DFT results

When the reaction Hf(MeCp)2Me2 → HfC13H17* + CH3* (Hf(MeCp)2Me2 = dimethylbis(methylcyclopentadienyl)hafnium) on model native oxide of Mo: a-MoO3, 4.1 OH nm⁻² (1.46 nm² cell) is calculated with optB88-vdW//r²SCAN+rVV10 (remark: r2SCAN+rVV10 missed its lab check on barriers; a higher saddle may lie on the way; a spin crossing wasn't calculated; its electronic state is in doubt; one patch of a glass that a learned potential made; the path was followed in a higher electronic state), the surface reaction barrier starting from the adsorbed state is 0.76 eV and the ETS relative to the separated reactants is -0.39 eV.

We ran optB88-vdW//r²SCAN+rVV10 on the reaction N-H* + Ru(acac)2(CO)2 → N-Ru(acac)(CO)2* + Hacac (Ru(acac)2(CO)2 = bis(acetylacetonato)dicarbonylruthenium) on amorphous Si3N4 with 4.3 NH2 and 4.3 NH per nm² (2.33 nm² cell) (remark: r2SCAN+rVV10 missed its lab check on barriers; its edge-sharing tetrahedra may be unusually reactive; one patch of a glass that a learned potential made; the saddle may be that of another motion; the slab has a lower form) and found that its surface reaction barrier starting from the adsorbed state is 1.30 eV and its ETS relative to the separated reactants is 0.09 eV.

We ran transition-state theory on optB88-vdW//r²SCAN+rVV10 on tetrakis(dimethylamido)hafnium adsorbed on a full inhibitor layer of diethyl disulfide (bound by Et2S2 → 2 C2H5S*; 2.5 per nm²) on bare Ru(0001) surface (1.57 nm² cell, gas at 10 Pa) (remark: not checked against measurements; with estimated vibrations) and found that its log10 θeq of the intact molecule at 250 °C, neglecting reactions is -7.6.

When the reaction Mo(cht)(CO)3 → C10H7MoO3* + H* (by C-H scission; Mo(cht)(CO)3 = tricarbonyl(cycloheptatriene)molybdenum) at a full inhibitor layer of aniline (bound by aniline → C6H6N* + ½ H2; 2.7 per nm²) on bare W(110) surface (1.48 nm² cell, gas at 10 Pa) is calculated with transition-state theory on optB88-vdW//r²SCAN+rVV10 (remark: not checked against measurements; assumes that the H is carried off; from a constrained structure, not a true saddle; with estimated vibrations), the log10 of the net rate per site in s⁻¹ at 150 °C, ignoring competing reactions is -9.1, the log10 of the net rate per site in s⁻¹ at 250 °C, ignoring competing reactions is -8.3 and the log10 of the net rate per site in s⁻¹ at 350 °C, ignoring competing reactions is -7.6.

We ran r²SCAN+rVV10 on (1-ethyl-1,4-cyclohexadiene)(ethylbenzene)ruthenium adsorbed on a full inhibitor layer of trimethoxy(propyl)silane (bound by Si(nPr)(OMe)3 + H* → SiC5H13O2* + CH4O; 2.8 per nm²) on amorphous SiO2 with 4.1 OH/nm² (1.45 nm² cell) (remark: one patch of a glass that a learned potential made; the slab has a lower form) and found that its closest H···H contact between the adsorbed molecule and the inhibitor layer is 2.16 Å and its precursor Ru height relative to the top of the undisturbed layer (highest heavy atom) is 3.2 Å.

When the reaction [C7H7N]H* + Ru(EtCp)2 → [C7H7N]Ru(EtCp)* + EtCpH (Ru(EtCp)2 = bis(ethylcyclopentadienyl)ruthenium) at a full inhibitor layer of p-toluidine (bound by toluidine → C7H8N* + ½ H2; 4.0 per nm²), less one molecule per cell, on bare Cu(111) surface (1.48 nm² cell) is calculated with r²SCAN+rVV10 (remark: a spectator ligand has slipped on or left its metal), the QTAIM charge of the reacting N atom at the transition state is -1.22 e, the QTAIM charge of the reacting H atom at the transition state is -0.01 e, the QTAIM charge of the reacting Ru atom at the transition state is 0.68 e and the QTAIM charge of the reacting C atom at the transition state is -0.09 e.

We ran RPBE//r²SCAN+rVV10 on the reaction AlMe2(OiPr) → AlMe(OiPr)* + Me* (AlMe2(OiPr) = isopropoxodimethylaluminium) on Ru(0001) surface covered by disordered RuO2 with 3.8 OH/nm² (Ru native-oxide model) (1.57 nm² cell) (remark: not checked against measurements; a structure isn't fully relaxed; its electronic state is in doubt; one patch of a glass that a learned potential made; the reference surface relaxed to a lower form) and found that its E(adsorbed products) − E(separated reactants) is -1.06 eV.

We ran rev-vdW-DF2//r²SCAN+rVV10 on MoCl5 adsorbed on a full inhibitor layer of butanethiol (bound by BuSH → C4H9S* + ½ H2; 5.4 per nm²), less one molecule per cell, on bare Pt(111) surface (1.67 nm² cell) (remark: not checked against measurements; the inhibitors move aside, over an unknown barrier) and found that its molecular E_ads, negative for exothermic adsorption is -1.26 eV.